DFT results

We ran r2SCAN+U on Dy$_{2}$NiO$_{4}$ [Pbam, #55] and found that its enthalpy of formation is -3.07 eV atom⁻¹. We ran r2SCAN on Hg4CdS5 [P3221] and found that its calculated density is 7.29 g/cc, its energy relative to competing phases is 19 meV per atom and its cohesive energy per atom is 2.10 eV atom⁻¹. We ran r2SCAN+U on Sr$_{2}$BiCoO$_{6}$ [P2$_{1}$/c, #14] and found that its calculated lowest direct bandgap is 0.94 eV. When SrFe2Se4 [I4/m] is calculated with r2SCAN, the mean atomic volume is 25.6 Å^3/atom. We ran r2SCAN+rVV10 on CsFeTe$_{2}$ [I-4m2, #119] and found that its calculated density is 5.26 g/cc and its cohesive energy per atom is 3.26 eV atom⁻¹. When ordered Rb$_{0.5}$Li$_{0.5}$Sn [Fd-3m, #227] is calculated with HSE06, the calculated energy gap is 0.57 eV. We ran r2SCAN+rVV10 on AgSe$_{2}$Cl$_{6}$ [P-1, #2] and found that its highest magnetic moment on any atom is 0.23 Bohr magnetons, its magnetization is 0.00 T and its lowest energy among non-FM spin configurations, referenced to FM is -20 meV per magnetic atom. We ran r2SCAN+U on K$_{2}$Ge$_{2}$O$_{5}$ [Pbcn, #60] (NSP calculation) and found that its calculated energy gap is 3.83 eV. When SrOsH$_{8}$ [Ccce, #68] is calculated with PBE, the enthalpy of formation is -0.28 eV atom⁻¹. We ran r2SCAN+U on TiClF$_{2}$ [Cm, #8] and found that its calculated density is 2.92 g/cc. We ran HSE06 on BaCuSeF [P4/nmm] and found that its enthalpy of formation is -2.23 eV atom⁻¹. We ran r2SCAN on La$_{2}$CrMoO$_{6}$ [P2$_{1}$/c, #14] and found that its net spin moment is 0.00 μB per atom.